crystal, space group, case, theory, remark, average change in arsenic 3d binding energy from its perfect-crystal value for 3 atoms 3.6 Å from the defect center (initial-state approximation) [eV], average change in arsenic 3d binding energy from its perfect-crystal value for 5 atoms 3.9 Å from the defect center (initial-state approximation) [eV], average change in arsenic 3d binding energy from its perfect-crystal value for 3 atoms 4.6 Å from the defect center (initial-state approximation) [eV]
zinc-blende GaAs, F-43m, "N on As's site next to Sn on Ga's site, charge -1", r²SCAN, such values missed their lab check; one k-point can split like atoms by about 0.3 eV, -0.37, -0.19, -0.29